Simulation summary

PbB2ZrO6 in R-3, pressure: 4 GPa
functional: DD-r²SCANH
theoretical minimum direct energy gap: 6.522 eV

Mg5TeSe4 in Immm, -1% biaxial strain parallel to (100)
functional: GW (G0W0@r²SCAN)
theoretical minimum direct energy gap: 2.169 eV

SrSiF in R-3m
functional: HSE
theoretical minimum direct energy gap: 1.860 eV
shear modulus (VRH average): 41.45 GPa
polycrystalline Young's modulus (Hill): 102.2 GPa
ν (Hill average): 0.233
speed of sound (longitudinal, polycrystalline): 5.673 km s⁻¹
isotropic aggregate VS: 3.346 km s⁻¹

Li3BrI2 in Imm2
functional: MS-PBEl
theoretical minimum direct energy gap: 5.123 eV

Ga7InTe3Se5 in P3m1, +3% (0001) biaxial strain, out-of-plane dimension fixed
functional: mTASK
theoretical minimum direct energy gap: 1.178 eV

TiNBr (titanium nitride bromide) in R-3m, lattice parameters set to ZrNBr values
functional: DSH
theoretical minimum direct energy gap: 2.858 eV

BiFeTe in P21/c
functional: HSEsol
theoretical minimum direct energy gap: 0.939 eV

AuNa2K3O2Te in P-4m2, +1% biaxial strain parallel to (001)
functional: HLE17
theoretical minimum direct energy gap: 2.787 eV

PbNaSeF in P4/nmm
functional: DD-r²SCANH
theoretical minimum direct energy gap: 2.867 eV

SiC in I-4
functional: HSE
theoretical minimum direct energy gap: 2.133 eV
reciprocal of the direction-averaged inverse hole effective mass: 0.483 mₑ
observed: SiC (3C, F-43m): smallest direct gap 6.0 eV (298 K); SiC (alpha, wurtzite, P63mc): hole mass 1 m_e (300 K)

C16H11ClO in P1, +0.75% uniaxial strain parallel to [010]
functional: HSE06+D3(BJ)
theoretical minimum direct energy gap: 3.069 eV
reciprocal of the direction-averaged inverse hole effective mass: 2.718 mₑ

HgPb2S2Te in Cm
functional: HSE
theoretical minimum direct energy gap: 1.432 eV